With DFT (LDA), we obtain for a bilayer of GaSe-type Ga2SSe (Se-Ga-Ga-S from the bottom) on H-MoTe2 sliding from AbA BaaB to AbA CbbC stacking (sites lettered from the bottom, anions in capitals, strained to a common lattice) (remark: not checked against measurements) a peak interlayer shear stress (out of AbA BaaB stacking) of 547 MPa.
With PBE0-D3(BJ)//ωB97X-D3(BJ), we obtain for Cl⁻ production by DEA to gas-phase HfHCl2 with HfHCl as the neutral fragment (remark: not checked against measurements) a thermodynamic threshold (T = 0 K) of 1.88 eV.
Calculations on CF2ClCF2Cl(g) dissociating to CF2Cl(g) + CF2Cl(g) (parent molecule: 1,2-dichlorotetrafluoroethane) with B2GP-PLYP-D3(BJ)//ωB97X-D3(BJ) (remark: not checked against measurements) yield a dissociation energy at 0 K of 3.66 eV.
With DD-r2SCAN, we obtain for an O vacancy in tetragonal hafnium(IV) silicate [I41/amd] (net spin 1 μB at charge -1 and 0 μB at charge -2) (remark: one charge is never the lowest (negative U); the spin is unsure; a lower electronic state was found; such barriers missed their lab check, and real ones can be far lower) a classical electron-capture energy barrier from the crossing of the configuration-coordinate curves, initial charge -1 of 0.03 eV and a ΔE_b for e⁻ capture (Marcus), initial charge state -1 of 0.03 eV.
Calculations on a Ga atom (bonded to 4 O; 3.35 Å from the defect) at interstitial H (charge -1; as H on metal; nearest metals Zn at 1.6 Å, Zn at 1.8 Å, Ga at 2.6 Å, Zn at 2.7 Å and In at 3.2 Å) in amorphous InGaZnO4 (a-InGaZnO4) with HSE06 on r2SCAN geometries (remark: such values missed their lab check; a learned potential made the glass; usually not the lowest form at this charge) yield a ⁷¹Ga C_Q of -6.7 MHz.
With r2SCAN with HSE06 band edges, we obtain for Ni in an interstitial position in rutile titanium(IV) oxide [P42/mnm] (remark: a lower state may be missing) a zero-phonon energy for electron capture at a centre of charge +3 of 1.77 eV, a reorganisation energy λ for electron capture by a centre of charge +3 of 0.75 eV, an average vibrational quantum for electron capture by a centre of charge +3 of 75 meV, a lower limit of the Huang-Rhys parameter for electron capture at q = +3 of 10.0, a classical barrier height E_b for radiationless electron capture at defect charge +3 of 0.35 eV and a full width at half maximum of the emission band at 300 K for electron capture at charge +3 of 0.59 eV.
Calculations on the gas-phase reaction SiCl3(CH2CH2CH3) + cyclo[NHSiH2NHSiH2] → SiCl2(CH2CH2CH3)(cyclo[NSiH2NHSiH2]) + HCl (second reactant: a molecular model of a silazane ring of two Si; surface modeled: silicon nitride) with PBE0-D3(BJ)//ωB97X-D3(BJ) (remark: not checked against measurements; a structure keeps a stray imaginary mode; part of the path wasn't followed, so the barrier may be higher) yield a ΔH‡ (298 K, singlet path, vs. separated reactants) of 38.0 kJ/mol.
With HSE06 ΔSCF on r2SCAN geometries, we obtain for a Ga atom (neighbours O at 1.80, 1.85, 1.89 and 1.89 Å; nearest metal Ga at 2.91 Å; 2.92 Å from the defect) at interstitial H (charge +1; as a hydroxyl; nearest metals Ga at 2.6 Å, Zn at 2.6 Å, Ga at 2.6 Å, Ga at 2.9 Å and Ga at 3.3 Å) in amorphous In-Ga-Zn oxide (In:Ga:Zn = 2:3:1) (remark: not checked against measurements; a learned potential made the glass; without the cell's charged background, about 0.2 eV higher per unit of positive charge) a ΔE_B(Ga 2p) with respect to the pristine-film Ga average of 0.55 eV.